{"formula": "SrTa2O6", "sg": "C2/m", "case": "strained +3.6% in shear between [100] and [010]", "xc": "r2SCAN+D3(BJ)+SOC", "ΔE vs. the undeformed cell [meV per atom]": 2.864, "shearing stress (τ) [GPa]": 1.755}
{"formula": "PbO", "sg": "Imm2", "case": "+1.6% biaxial strain in (001), no Poisson relaxation", "xc": "r2SCAN", "ΔE vs. the undeformed cell [meV per atom]": 2.629, "avg. in-plane stress (+ = tension) [GPa]": 1.515}